First-principles data

crystal, space group, theory, result
HfRhSi₂, Cmcm, r2SCAN meta-GGA, main component V_zz of the EFG tensor at Hf 13.1 ×10²¹ V/m²; η_Q(Hf) 0.60; magnitude of the Hf quadrupole coupling constant 1066 MHz; highest Hf NQR frequency 220 MHz; main component V_zz of the EFG tensor at Rh 5.03 ×10²¹ V/m²; η_Q(Rh) 0.68
RuSeS, Fdd2, r2SCAN meta-GGA, main component V_zz of the EFG tensor at S 13.9 ×10²¹ V/m²; η_Q(S) 0.18; magnitude of the S quadrupole coupling constant 23.3 MHz; highest S NQR frequency 11.7 MHz
TlCuSn₂S₄, Cmcm, r2SCAN meta-GGA, main component V_zz of the EFG tensor at Sn 3.21 ×10²¹ V/m²; η_Q(Sn) 0.46
Cu₂PtAl, I4̄m2, r2SCAN meta-GGA, main component V_zz of the EFG tensor at Pt 0.00 ×10²¹ V/m²; main component V_zz of the EFG tensor at Al -0.67 ×10²¹ V/m²; η_Q(Al) 0.00; magnitude of the Al quadrupole coupling constant 2.39 MHz; highest Al NQR frequency 0.716 MHz
Ba2YCu2CoO7, Pmmm, r²SCAN+U, main component V_zz of the EFG tensor at Cu -8.06 ×10²¹ V/m²; η_Q(Cu) 0.02; magnitude of the Cu quadrupole coupling constant 42.9 MHz; highest Cu NQR frequency 21.4 MHz; main component V_zz of the EFG tensor at Co -11.9 ×10²¹ V/m²; η_Q(Co) 0.64
TaCu₃Po₄, P4̄3m, r²SCAN+rVV10, main component V_zz of the EFG tensor at Ta 0.00 ×10²¹ V/m²; main component V_zz of the EFG tensor at Cu -1.89 ×10²¹ V/m²; η_Q(Cu) 0.00; magnitude of the Cu quadrupole coupling constant 10.0 MHz; highest Cu NQR frequency 5.02 MHz; main component V_zz of the EFG tensor at Po -18.6 ×10²¹ V/m²
FrNaCdS₂, I4̄m2, r²SCAN+rVV10, main component V_zz of the EFG tensor at Fr 2.07 ×10²¹ V/m²; η_Q(Fr) 0.00; main component V_zz of the EFG tensor at Na 0.127 ×10²¹ V/m²; η_Q(Na) 0.00; magnitude of the Na quadrupole coupling constant 0.320 MHz; highest Na NQR frequency 0.160 MHz
Pr₈CoGa₃, P6₃mc, r2SCAN meta-GGA, main component V_zz of the EFG tensor at Co 1.53 ×10²¹ V/m²; η_Q(Co) 0.00; magnitude of the Co quadrupole coupling constant 15.5 MHz; highest Co NQR frequency 3.33 MHz; main component V_zz of the EFG tensor at Ga 2.58 ×10²¹ V/m²; η_Q(Ga) 0.93
ScZrIr₆, P4/mmm, r2SCAN meta-GGA, main component V_zz of the EFG tensor at Sc 0.25 ×10²¹ V/m²; η_Q(Sc) 0.00; magnitude of the Sc quadrupole coupling constant 1.31 MHz; highest Sc NQR frequency 0.280 MHz; main component V_zz of the EFG tensor at Zr -0.43 ×10²¹ V/m²; η_Q(Zr) 0.00
BaMgInGe₂, I4̄m2, r2SCAN meta-GGA, main component V_zz of the EFG tensor at Ba 5.30 ×10²¹ V/m²; η_Q(Ba) 0.00; magnitude of the Ba quadrupole coupling constant 30.2 MHz; highest Ba NQR frequency 15.1 MHz; main component V_zz of the EFG tensor at Mg -0.27 ×10²¹ V/m²; η_Q(Mg) 0.00
ZrFe₄Ni, F4̄3m, r2SCAN meta-GGA, main component V_zz of the EFG tensor at Zr 0.00 ×10²¹ V/m²; main component V_zz of the EFG tensor at Fe -6.26 ×10²¹ V/m²; η_Q(Fe) 0.00; main component V_zz of the EFG tensor at Ni 0.00 ×10²¹ V/m²
EuMg₃SiN₄, I4₁/a, r2SCAN meta-GGA, main component V_zz of the EFG tensor at Eu 17.2 ×10²¹ V/m²; η_Q(Eu) 0.82; magnitude of the Eu quadrupole coupling constant 376 MHz; highest Eu NQR frequency 102 MHz; main component V_zz of the EFG tensor at Si 1.26 ×10²¹ V/m²; η_Q(Si) 0.88